DFT results

r²SCAN predicts that Hf₄Zr₁₆O₃₇S (P1) has a formation energy of -3.6 eV atom⁻¹.

r²SCAN gives the (101) surface of marcasite-type RuAs2 (Pnnm) (remark: on (101), next to As and Ru) a H₂ dissociated-state energy with the fragments next to each other (r2SCAN meta-GGA) of -0.39 eV.

HSE predicts that Sr₁₂Ta₇IO₃₂ (P1) has a formation energy of -2.9 eV atom⁻¹.

r²SCAN gives Ni₉GeIr₄Te₂₅ (P3) a V/N of 24 Å3/atom.

r²SCAN predicts that pyrite-type MgSe₂ (Pa3̄) has a donor level depth EC − ED (hydrogenic model) of 111.4 meV, a donor Bohr radius of 6.5 Å and a static permittivity εs in the screened Coulomb potential of a point charge of 10.1.

r²SCAN gives MoGaGe (Fdd2) (slab: large) (remark: +2.98 eV on another face) a difference in adsorption energies (C minus O) at the r²SCAN level of 2.43 eV.

r²SCAN+U gives Bi₂Mg₈O₁₁ (P1̄) a formation energy of -2.6 eV atom⁻¹.

r²SCAN gives Ac2TiO5 (P21/c) a B0 of 99 GPa.